Simulation summary

HCl-adsorbed anatase TiO₂(001) (3.1 HCl/nm², initially bare), in-plane supercell area: 1.28 nm2 by r²SCAN+rVV10 (remark: a rebuilt layer, which a real surface needn't reach; from a provisional projection; the starting surface has a lower form) => mean H-O ICOHP for added hydrogen bonded to 1 O -9.08 eV, avg. H-O bond order from ICOBI, added H on 1 O 0.71